Computed values

Task: estimate the r2SCAN result for Zr4TiSn2Sb2 (space group C2221).
Answer: net magnetization 0.00 μ_B/atom